First-principles data

Calculations on Mg8Zn2Sn [C2/m] with DFT-r2SCAN yield a plasma frequency of 5.51 eV, a rms Fermi velocity of 8.51 ×10⁵ m/s, a resistivity times mean free path of 14.5 ×10⁻¹⁶ Ω m², a lowest plasma frequency of 5.37 eV, a highest plasma frequency of 5.65 eV and a resistivity times mean free path along best axis of 14.0 ×10⁻¹⁶ Ω m².